YCr₂Ni₃ in P6/mmm, hexagonal by PBE → unit cell dimension a 8.727 Å, c-axis lattice parameter 4.017 Å
MgNi₆Ge₆ in P6/mmm, hexagonal by PBE → formation enthalpy -0.26 eV atom⁻¹
lacunar spinel V₄AlS₈ in F-43m, cubic by PBEsol → calculated E_g 0.00 eV
TaW₃ in Pm-3n, cubic, +2% biaxial strain in the (110) plane by PBEsol → calculated E_g 0.00 eV